{"compound": "ZnPb2Se3", "space_group": "P-3m1, #164", "method": "r2SCAN+rVV10", "remark": "doubtful: the gap is so narrow that the bands may be crossed or inverted", "computed smallest valence-to-conduction band gap at the same k-point [eV]": 0.574}
{"compound": "BaSr3Ni4Si4", "space_group": "I4mm, #107", "method": "HSE", "computed band-gap energy [eV]": 0.00}
{"compound": "Bi2Te2SeS", "space_group": "P-1, #2", "method": "GGA-PBEsol", "minimum optical phonon frequency ω_min at the Γ point (imaginary modes negative) [cm⁻¹]": 36.33}
{"compound": "Na2Ga2S3Se", "space_group": "R3m, #160", "method": "LDA", "remark": "doubtful: it includes the strain energy of another functional's geometry", "ΔHf [eV per atom]": -0.31}
{"compound": "AgZnAlS3", "space_group": "Cm, #8", "method": "HSE", "ΔHf [eV per atom]": -0.90}
{"compound": "HfCo2B2", "space_group": "I4/mmm", "method": "HSE", "near-Fermi-level density of states (DOS, window half-width ≈ 0.2 eV) [states/eV per atom]": 0.222, "G_Hill [GPa]": 190.1, "isotropic Young's modulus in the Voigt–Reuss–Hill (VRH) scheme [GPa]": 458.5, "C11 [GPa]": 489.9, "C12 [GPa]": 152.2, "C13 [GPa]": 160.4}
{"compound": "GaAl3BAs5", "space_group": "R3m, #160", "system": "-1.5% (0001) biaxial strain", "method": "PET-OMat-S (machine-learned potential)", "minimum optical phonon frequency ω_min at the Γ point (imaginary modes negative) [cm⁻¹]": 47.65}
{"compound": "ordered CaMg0.5Zn1.5", "space_group": "R-3m, #166", "method": "AM05", "near-Fermi-level density of states (DOS, window half-width ≈ 0.2 eV) [states/eV per atom]": 0.574}
{"compound": "LiIrSe2", "space_group": "P-3m1, #164", "method": "r²SCAN", "harmonic mean of the directional hole effective masses [mₑ]": 0.724}
{"compound": "TiZnB", "space_group": "P-3m1, #164", "method": "r²SCAN", "ρab (phonon-limited, 300 K) [uOhm cm]": 28.58, "c-axis electron-phonon resistivity at 300 K [uOhm cm]": 98.44, "electron-phonon coupling strength λ": 0.607, "conduction-electron mean free path at 300 K [nm]": 6.269}
{"compound": "SrCu2SiSe4", "space_group": "I-42m, #121", "method": "HISS", "remark": "doubtful", "effective mass of electrons [mₑ]": 0.40}
{"compound": "BaGaAs", "space_group": "P3m1", "system": "on the lattice of BaGaSb", "method": "MS2", "computed smallest valence-to-conduction band gap at the same k-point [eV]": 0.873}
{"compound": "W2SiC", "space_group": "Imm2, #44", "method": "GGA-PBEsol", "remark": "without LO-TO splitting", "maximum zone-center phonon frequency (no LO-TO splitting) [cm⁻¹]": 520}
{"compound": "BN", "space_group": "Fmm2, #42", "system": "-2% (010) biaxial strain", "method": "r2SCAN+rVV10", "remark": "doubtful: two programs disagree under rev-vdW-DF2", "strain-induced change in total energy [meV per atom]": 26.76}
{"compound": "Y3PS2", "space_group": "P-3m1, #164", "method": "r2SCAN+D3(BJ)", "cell volume per atom [Å3/atom]": 21.4}
{"compound": "Ti3S", "space_group": "Cmcm", "method": "MACE-MPA-0 (machine-learned potential)", "bulk modulus B [GPa]": 140}
{"compound": "MgPd5Al4", "space_group": "P4/mmm", "method": "GGA-PBEsol", "minimum optical phonon frequency ω_min at the Γ point (imaginary modes negative) [cm⁻¹]": 61.57, "ρab (phonon-limited, 300 K) [uOhm cm]": 7.665, "c-axis electron-phonon resistivity at 300 K [uOhm cm]": 10.99, "electron-phonon coupling strength λ": 0.400, "conduction-electron mean free path at 300 K [nm]": 13.85}
{"compound": "zinc-blende SiGe", "space_group": "F-43m", "system": "at 3 GPa", "method": "r²SCAN", "a [Å]": 5.483, "ρ [g/cc]": 4.058, "⟨dNN⟩ [Å]": 2.374, "shortest Ge–neighbor distance in the first coordination shell [Å]": 2.374, "d_max from Ge to its first coordination shell [Å]": 2.374, "ΔV/V [%]": -3.230}
{"compound": "ZrTiC", "space_group": "P-62m, #189", "method": "GGA-PBEsol", "near-Fermi-level density of states (DOS, window half-width ≈ 0.2 eV) [states/eV per atom]": 0.691}
{"compound": "MnFe2CuN", "space_group": "P4/mmm, #123", "method": "PBEsol+DMFT", "long-time d-shell moment in the paramagnet (maximum over sites) [Bohr magnetons]": 3.296, "largest instantaneous d-shell magnetic moment [Bohr magnetons]": 3.519}
{"compound": "Mo4SnGeC2", "space_group": "P-6m2, #187", "method": "r2SCAN+SOC", "ΔHf [eV per atom]": -0.05}
{"compound": "MgHfIrGa", "space_group": "F-43m, #216", "method": "LDA", "ΔHf [eV per atom]": -0.60}
{"compound": "BaAgAsSe3", "space_group": "P21/m, #11", "method": "SevenNet-l3i5 (machine-learned potential)", "cell volume per atom [Å3/atom]": 26.7}
{"compound": "Ta2TiSi2C5", "space_group": "P3m1, #156", "system": "-4.5% (11-20) biaxial strain", "method": "r²SCAN", "cell volume per atom [Å3/atom]": 11.8}